Simulation summary

| compound | case | functional | remark | shortest P–H bond [Å] | d_max(P–H) [Å] | distance from adsorbate P to the bonded surface Zn atom [Å] | height relative to the topmost heavy atom of the surface before adsorption [Å] |
|---|---|---|---|---|---|---|---|
| bare amorphous InGaZnO4 | P atom (bonded to 3 H, and to Zn of the surface) of intact adsorbed PH3, coverage 0.86 per nm² | r2SCAN+rVV10 | one small patch, and a learned potential made the glass | 1.40 | 1.41 | 2.38 | 0.7 |